- AuCl (I41/amd): rev-vdW-DF2 formation energy per atom -0.27 eV per atom [experimental value: formation enthalpy = -35 kJ/mol, or -0.181 eV/atom (298 K)]
- RbCuZrS3 (Cmcm), (110) surface: r2SCAN γ_surf 0.52 J/m^2
- Mn₃Os₅ (Cmmm, #65): r2SCAN maximum atomic magnetic moment μ_max 3.24 μ_B, magnetization 0.11 T, spin polarization ratio at the Fermi energy (absolute value) 12 %, energy of the lowest non-ferromagnetic order relative to the ferromagnetic state -150 meV per magnetic atom
- Nb2AlB6 (P6/mmm), (0001) surface: r2SCAN γ_surf 1.34 J/m^2
- ordered CdPbAs₁.₅P₀.₅ (C2, #5): r²SCAN+rVV10 G-modulus 22 GPa, Young's modulus (Y) 58 GPa
- Co₄Fe₃Ga (P4/mmm, #123): r2SCAN G-modulus 115 GPa, Young's modulus (Y) 291 GPa
- Y2FeCo2 (Immm), (001) surface: r2SCAN γ_surf 1.22 J/m^2
- Cu₃MnPt₄ (R3̄m, #166): r2SCAN net spin moment 0.00 μB/atom
- NaCuO2 (C2/m): HSE06 calculated direct band gap 2.86 eV
- As₃BaCo₅ (Cmcm, #63): r2SCAN volume per atom 15.8 Å³/atom
- Al₅O₁₂Sc₃ (Ia3̄d, #230), (110) surface: r2SCAN γ_surf 2.19 J/m^2
- MgAl2SiN4 (Pmn21): the RPA on the volume (on r²SCAN's orbitals) RPA equilibrium volume 10.61 Å³/atom